First-principles data

Task: estimate the r2SCAN+rVV10 result for C8H6N2O3 [P2_1/c, monoclinic].
Answer: E_f -0.24 eV atom⁻¹

Q: What does r2SCAN give for Ti6NbSb [Amm2, orthorhombic]?
A: The E_f is -0.18 eV atom⁻¹.

Task: estimate the r2SCAN result for NbCoCuGa [F-43m, cubic].
Answer: E_f -0.16 eV atom⁻¹

Task: estimate the r2SCAN result for CoNi5Pd12 [Cmmm, orthorhombic].
Answer: E_f -0.02 eV atom⁻¹

Task: estimate the r2SCAN+U+rVV10 result for InAlVCl6 [P-31c].
Answer: E_f -1.51 eV atom⁻¹

Q: What does r2SCAN give for Mg3Ni8Sn [R3m, rhombohedral]?
A: The E_f is -0.13 eV atom⁻¹.

Q: What does r2SCAN+rVV10 give for UO2I [Cmcm, orthorhombic]?
A: The E_f is -2.81 eV atom⁻¹.

Q: What does r2SCAN+rVV10 give for C5H6Cl2HgI2N2 [P-1, triclinic]?
A: The E_f is -0.12 eV atom⁻¹.

Task: estimate the r2SCAN result for TbCo2Ge2 [I4/mmm, tetragonal].
Answer: E_f -0.57 eV atom⁻¹

Task: estimate the r2SCAN result for La2MgPd4Sb3 [P-4m2].
Answer: E_f -0.98 eV atom⁻¹

Task: estimate the r2SCAN+rVV10 result for CsCrUS4 [P-1, triclinic].
Answer: E_f -1.42 eV atom⁻¹

Task: estimate the r2SCAN result for Ni9Ga2Al [P4/mmm, tetragonal].
Answer: E_f -0.33 eV atom⁻¹

Q: What does r2SCAN give for Y3Ag4Sn2Si2 [Immm]?
A: The E_f is -0.55 eV atom⁻¹.

Q: What does r2SCAN give for NbPd6Pt2 [C2/m, monoclinic]?
A: The E_f is -0.34 eV atom⁻¹.

Q: What does r2SCAN+rVV10 give for KPuTeS [R3m, rhombohedral]?
A: The E_f is -1.68 eV atom⁻¹.

Task: estimate the r2SCAN+rVV10 result for C9H7N3O [C2/c, monoclinic].
Answer: E_f -0.05 eV atom⁻¹

Task: estimate the r2SCAN result for Ca2LaAgF8 [I4/mmm, tetragonal].
Answer: E_f -3.78 eV atom⁻¹

Task: estimate the r2SCAN result for PdNb3S6 [R-3, rhombohedral].
Answer: E_f -1.05 eV atom⁻¹

Task: estimate the r2SCAN result for Ca2ZnPb [Fm-3m].
Answer: E_f -0.52 eV atom⁻¹

Task: estimate the r2SCAN result for Ni3InSn5 [C2/m].
Answer: E_f -0.08 eV atom⁻¹

Q: What does r2SCAN+rVV10 give for BaCdOTe [P63mc]?
A: The E_f is -1.76 eV atom⁻¹.

Task: estimate the r2SCAN result for LaAu2ZnGa [I-4m2, tetragonal].
Answer: E_f -0.67 eV atom⁻¹

Q: What does r2SCAN give for Ta5Ga2Ge [I4/mcm, tetragonal]?
A: The E_f is -0.38 eV atom⁻¹.

Q: What does r2SCAN+rVV10 give for Ba2Pd4AuBi3 [P-4m2]?
A: The E_f is -0.65 eV atom⁻¹.